| Compound | Symmetry | Case | Functional | Remark | Result | experiment |
|---|---|---|---|---|---|---|
| Rb₂AuH₅ (rubidium gold hydride) | I4mm, no. 107 | +2.4% biaxial strain in the (001) plane | WC | without LO-TO splitting | highest-frequency Γ mode without LO–TO splitting 2040 cm^-1 | - |
| MgCdZn₄S₆ (magnesium cadmium zinc sulfide) | P3m1, no. 156 | - | GGA-PBEsol | - | static dielectric constant 8.7 | - |
| Cd₃Zn₃S₅Se | P3m1, no. 156 | - | r²SCAN+D3(BJ) | - | calculated smallest direct gap 1.712 eV | - |
| intermetallic Ti₂MoPd | P4/mmm, no. 123 | - | GGA-PBEsol | - | mean ρ0 × λ over crystal directions 11.89 10⁻¹⁶ Ω m²; bulk resistivity × MFP, basal plane 10.43 10⁻¹⁶ Ω m²; bulk resistivity × MFP, c direction 16.53 10⁻¹⁶ Ω m²; Hill-averaged Poisson ratio 0.358; longitudinal wave speed cL in a polycrystal 5.609 km/s; transverse wave speed cT in a polycrystalline solid 2.639 km/s | - |
| intermetallic Ni₂AuSn₂ | P3m1, no. 156 | at 3 GPa | r²SCAN | without LO-TO splitting | highest-frequency Γ mode without LO–TO splitting 248 cm^-1 | - |
| HfTi₃C₂N₂ | Pmmm, no. 47 | - | r²SCAN | - | formation enthalpy -1.50 eV atom⁻¹ | - |
| Be₂SnZn₂S₅ (beryllium tin zinc sulfide) | Imm2, no. 44 | - | PET-OMat-S+D3(BJ) (machine-learned potential) | - | formation enthalpy -0.81 eV atom⁻¹ | - |
| SrCaLa₄In₂N₂ | I4/mmm, no. 139 | - | HISS | - | density of states within about 0.4 eV of the Fermi energy 0.280 states/eV per atom; Hill-averaged shear modulus GH 48.23 GPa; polycrystalline Young's modulus (Hill) 116.5 GPa; ω_max(Γ) of the simulation cell 393.7 cm^-1; Hill-averaged Poisson ratio 0.208; longitudinal wave speed cL in a polycrystal 4.741 km/s | - |
| Au₂AsPO₈ | C2, no. 5 | - | r²SCAN | doubtful: two programs disagree under PBEsol | unit-cell edge length a 7.864 Å; lattice parameter b 5.790 Å; mean nearest-neighbour (NN) spacing 1.682 Å; shortest center-to-vertex distance in the As coordination polyhedron 1.695 Å; largest As–ligand distance in the first coordination shell 1.701 Å | - |
| Mg₂ZnC₃N₆ | C2/m, no. 12 | at 4 GPa | GGA-PBEsol | - | lowest Γ-point phonon frequency excluding acoustic modes (imaginary reported as negative) 143.4 cm^-1; ε∞ (isotropic average) 3.938; isotropically averaged refractive index n(λ → ∞) 1.984 | - |
| Zn₂Hg₂SeTe₃ | P3m1, no. 156 | - | r²SCAN | without LO-TO splitting | highest-frequency Γ mode without LO–TO splitting 186 cm^-1 | - |
| Zr3TiBi2P2 | P3m1 | - | RPA@r²SCAN | - | formation enthalpy -1.02 eV atom⁻¹ | - |
| Ti6IrPd | I4/mmm | - | GGA-PBEsol | - | mean atomic volume 15.6 Å³ per atom | - |
| ZnReO₃ (zinc rhenium oxide) | R3̄, no. 148 | - | r²SCAN | without LO-TO splitting | highest-frequency Γ mode without LO–TO splitting 771 cm^-1 | - |
| intermetallic BaLaCu₂Zn₂ | P3̄m1, no. 164 | - | HSE | - | bulk modulus 41 GPa | - |
| intermetallic Al₂PtPd | P4/mmm, no. 123 | on the lattice of Mg2PtPd | GGA-PBEsol | - | density of states within about 0.2 eV of the Fermi energy 0.419 states/eV per atom; Fermi velocity averaged over the Fermi surface 6.633 10⁵ m/s | - |
| HgBe₃S₃Se | R3m, no. 160 | -1% uniaxial strain along [11-20] | GGA-PBEsol | - | calculated smallest direct gap 1.218 eV | - |
| Hf2InN | P63/mmc | - | r²SCAN+rVV10 | - | formation enthalpy -1.19 eV atom⁻¹ | - |
| LaHS2 | P21/m | -3% uniaxial strain along [100] | r²SCAN | without LO-TO splitting | highest-frequency Γ mode without LO–TO splitting 2676 cm^-1 | - |
| intermetallic IrAuCu₂ | R3m, no. 160 | - | HSE | - | lowest Γ-point phonon frequency excluding acoustic modes (imaginary reported as negative) 50.32 cm^-1 | - |
| Ba₂ScTaO₆ (barium scandium tantalum oxide) | P4/mmm, no. 123 | - | GGA-PBEsol | - | formation enthalpy -3.31 eV atom⁻¹ | - |
| HfVI₆ (hafnium vanadium iodide) | C2/m, no. 12 | +1.5% biaxial strain in the (0001) plane, other dimensions held | HSEsol | - | magnetization M 0.00 μ_B/atom | - |
| cesium selenide | Fm3̄m, no. 225 | - | MS0 | - | mean atomic volume 50.7 Å³ per atom | - |
| YHf₂N₃ (yttrium hafnium nitride) | P3̄m1, no. 164 | +1% uniaxial strain along [0001] | WC | - | density of states within about 0.2 eV of the Fermi energy 0.255 states/eV per atom | - |
| MnPdCuGe₂ (manganese palladium copper germanide) | I4̄m2, no. 119 | - | SevenNet-l3i5 (machine-learned potential) | - | formation enthalpy 0.01 eV atom⁻¹ | - |
| Zr₄SeS | P6̄m2, no. 187 | - | PET-MAD-S 1.6 (machine-learned potential) | - | C44 60.58 GPa; Hill-averaged Poisson ratio 0.313; longitudinal wave speed cL in a polycrystal 5.141 km/s; transverse wave speed cT in a polycrystalline solid 2.683 km/s; Debye temperature ΘD from the average sound velocity 322.9 K | - |
| intermetallic Nb₃Co₂Ga₃ | P6̄2m, no. 189 | - | GGA-PBEsol | - | bulk modulus 175 GPa | - |
| zinc-blende magnesium selenide | - | - | HSE06+BSE | - | n at 589 nm including e–h interaction 2.449 | MgSe (phase not stated): refractive index = 2.44 (at 589 nm) |
| Al₃B₂P₃N₂ | R3m, no. 160 | - | r²SCAN | doubtful: the result may have an error that comes from the set-up or the analysis | d_avg (N site to first-shell neighbours) 1.877 Å | - |
| LaRhTe (lanthanum rhodium telluride) | F4̄3m, no. 216 | - | GGA-PBEsol | - | formation enthalpy -1.12 eV atom⁻¹ | - |
| Fe7Ga | I4/mmm | - | AM05 | - | magnetization M 2.06 μ_B/atom | - |
| SrMg₂As₂ (strontium magnesium arsenide) | I4/mmm, no. 139 | - | HSE | - | calculated band gap Eg 1.02 eV | - |